Calculated properties

- Ca4Si6BC (space group R3, #146): WC (remark: doubtful: it includes the strain energy of another functional's geometry) mixing energy relative to Ca2Si3C and Ca2Si3B in the R32 structure -14.04 meV atom⁻¹